At the r2SCAN+rVV10 level, Mn1 Te3 Zn2 in P3m1 shows an occupation n_5p per Te atom of 5.0 and an occupied Te 5p band center relative to the valence band maximum of -2.48 eV. According to r²SCAN, NiAlS2 in I212121 has a band-gap shift per unit pressure of -16.8 meV/GPa, a calculated slope of E$_g$ versus the natural logarithm of volume of 1.53 eV, a calculated logarithmic volume derivative of the minimum direct bandgap of 0.00 eV, a d ln M/d ln V of 0.27 and an incompressibility K of 90.9 GPa. According to r2SCAN+rVV10, Be1 Mn1 Te3 Tl1 in Cmcm has an unscreened plasma frequency of 2.14 eV, a root-mean-square Fermi velocity of 3.60 ×10⁵ m/s, a product of resistivity and mean free path of 43.3 ×10⁻¹⁶ Ω m², a plasma frequency along the direction where it is lowest of 1.73 eV, a highest plasma frequency ω$_p$ in any direction of 2.38 eV and a ρ × λ (best axis) of 33.5 ×10⁻¹⁶ Ω m². At the r²SCAN level, Ba2 S6 Ta1 V1 in C2/m shows a volume per atom of 23.1 Å³/atom. At the r2SCAN+rVV10 level, K3TaI2Cl6 in C2/m shows an I quadrupolar coupling magnitude of 154 MHz and an I NQR frequency ν$_{NQR}$ (highest line) of 46.2 MHz. At the r²SCAN level, B2 La5 N4 O2 in C2/m shows an occupation n_2p per O atom of 4.8, an oxygen 2p band centre (filled states only, Fermi level at zero) of -4.93 eV, an occupation n_2p per N atom of 3.9 and a nitrogen 2p band centre (filled states only, Fermi level at zero) of -4.27 eV. At the r2SCAN+rVV10 level, Cs2KUS4 in P2/m shows an effective electron mass in the b direction of 8.8 m₀. At the r2SCAN+U+rVV10 level, F8 Sn2 W1 in C2/m shows a width of the fully spin-polarized energy window below the VBM of 0.75 eV and a CBM offset between the two spin channels of 0.91 eV. At the r²SCAN level, B2 Ca3 Ir7 in R-3m shows a heat of formation of -0.53 eV per atom. According to r²SCAN, Mg1 Rh4 Zr3 in R-3m has a Re(ε) at 633 nm of 2.9 and an absorptive part ε$_2$ of the complex permittivity for 633 nm light of 12. According to r2SCAN+rVV10, Br2 P1 Pu1 Tb1 in P3m1 has a principal EFG component V$_{zz}$ at the P site of 0.04 ×10²¹ V/m². According to HSE, Co1 Ir1 Ni1 in C2/m has a calculated bandgap of 0.00 eV.